Calculated properties

Q: What does DFT-r2SCAN give for orthorhombic nickel monogermanide (-3% axial strain in the [010] direction)?
A: The average DOS within approximately ±0.2 eV of the Fermi level is 0.307 states/eV per atom and the σ (uniaxial, tension positive) is -2.364 GPa.

Q: What does DFT-r2SCAN give for monoclinic CdHg3Zn2Se6 [Cm, monoclinic]?
A: The mean Hg–neighbor distance (4 nearest neighbors) is 2.650 Å and the mean Cd–neighbor distance (4 nearest neighbors) is 2.637 Å.

Q: What does rVV10 give for monoclinic TlNbOBr4 [C2, monoclinic] (at 3 GPa)?
A: The calculated electronic band gap is 0.8 eV.

Task: estimate the DFT-HSE06 result for tetragonal Mg2SSe [P-4m2, tetragonal] (+1.5% (100) biaxial strain).
Answer: calculated minimum direct band gap 3.668 eV

Q: What does r2SCAN+SOC give for LiCu3TiTe4 [P-43m]?
A: The E_f is -0.5 eV per atom.

Task: estimate the optB88-vdW result for La2Ag2SiZn [P3m1] (on the lattice of La2Ag2SiSn).
Answer: average DOS within approximately ±0.2 eV of the Fermi level 0.959 states/eV per atom

Task: estimate the DFT-r2SCAN result for BaYAgSTeSe [Cmc21].
Answer: orientationally averaged effective hole mass (harmonic average) 0.460 mₑ, Voigt–Reuss–Hill shear modulus 26.86 GPa, modulus of elasticity (Hill average) 67.58 GPa, ω_max(Γ) of the simulation cell 239.7 cm-1, energy relative to the composition-weighted average of BaYAgSSe2 and BaYAgSTe2 in their Cmcm forms 6.559 meV atom⁻¹ and Voigt-Reuss-Hill Poisson ratio ν_VRH 0.258

Q: What does DFT-HSE06 give for PbGe [P63mc] (on the lattice of SnGe)?
A: The calculated electronic band gap is 0.0 eV.

Task: estimate the DFT (LDA) result for orthorhombic SnGe2N4 [Imma, orthorhombic].
Answer: orientationally averaged effective hole mass (harmonic average) 0.705 mₑ

Task: estimate the DFT-PBEsol result for RbLiZnO2 [P3m1] (on the lattice of KLiZnO2).
Answer: lowest zone-center optical phonon frequency (negative if imaginary) 100.0 cm-1, mean electronic dielectric constant ε_∞ 3.862, orientationally averaged refractive index in the long-wavelength limit 1.965 and birefringence n_∥ − n_⊥ relative to the optic axis 0.018

Task: estimate the DFT-HSE06 result for hexagonal MoRu2Ni [P-6m2, hexagonal].
Answer: average DOS within approximately ±0.2 eV of the Fermi level 0.948 states/eV per atom, mean carrier speed at the Fermi energy 3.712 10⁵ m/s, Voigt–Reuss–Hill shear modulus 114.0 GPa, modulus of elasticity (Hill average) 301.3 GPa, elastic constant C11 436.0 GPa and elastic constant C12 205.0 GPa

Q: What does DFT-r2SCAN give for hexagonal WMo5C6 [P-6m2, hexagonal]?
A: The average DOS within approximately ±0.4 eV of the Fermi level is 0.203 states/eV per atom.